Simulation summary

Compound & Symmetry & Case & Functional & Result \\
\hline
LaScTi2O6 & R3 & - & DFT-PBEsol & electronic DOS in a window of about ±0.4 eV centered on the Fermi energy 0.498 states/eV per atom; spin polarisation near the Fermi level 67.31 %; maximum atom-resolved spin moment 0.651 μB \\
Au3Ag12Cu & P4/mmm & Pd substituting for Ag (site 1 of 5), 1 in 24 & PET-OMat-S (machine-learned potential) & energy of substitution -0.4 eV \\
LiCl & F-43m & (110) surface, 15.4 Å film & DFT-r2SCAN & surface energy 0.3 J m-2 \\
Au8Ag & - & (110) slab, ~12 Å thick ({100} of the parent cubic lattice), outermost Au replaced by Pt & DFT-HSE06 & calculated bandgap energy 0.0 eV \\